DFT results

orthorhombic CrGaO5Sr2 (Ima2); r²SCAN; calculated band gap on the k-point mesh, which may exceed the true gap (0 if below 0.1 eV) 1.50 eV